DFT results

* amorphous Al2O3 with 7.2 OH per nm², reaction C4H12NOSi* + H* → C4H13NOSi at a full inhibitor layer of bis(dimethylamino)dimethylsilane (bound by SiMe2(NMe2)2 + H* → SiC4H12N* + C2H7N; 1.8 per nm²), 1.11 nm² cell: HSE06-D3(BJ)//r²SCAN+rVV10 (remark: r2SCAN+rVV10 missed its lab check on layers' densities and losses; one patch of a glass that a learned potential made; the slab has a lower form) reaction barrier 0.48 eV, E_rxn, adsorbed final state 0.41 eV, energy of reaction to the separated products 1.86 eV, by-product desorption energy 1.45 eV
* O interstitial in amorphous In-Ga-O (In:Ga = 1:1), at a site where it rests at charge 0 as a peroxide ion, with O bonded to Ga at 1.91 Å, In at 2.34 Å, and O bonded to In at 2.13 Å, In at 2.28 Å, Fermi level at the conduction band minimum, against ½O2: HSE06 (remark: a learned potential made the glass; not checked against measurements, and a related check on crystals missed; a single hole may be bound too weakly; one site in one model; includes a lasting rearrangement of the glass) E^f (q = -1) 0.04 eV
* 3-cation-layer brookite TiO2(210) slab in vacuum, indexed on a 9.2 × 5.4 × 5.1 Å cell, bare: r²SCAN+rVV10 (remark: not checked against measurements) mean Bader charge of the cations in cation layer 1, counted inward from the surface and averaged over the two faces 2.30 e, mean Bader charge of the cations in cation layer 2, counted inward from the surface and averaged over the two faces 2.34 e
* monoclinic arsenic triselenide, Cl_Se, on the 4e site with 2 As neighbours at a mean 2.41 Å: DD-RSH-CAM (remark: this method missed its lab check) highest stable defect charge state 1 e, minimum stable charge state -1 e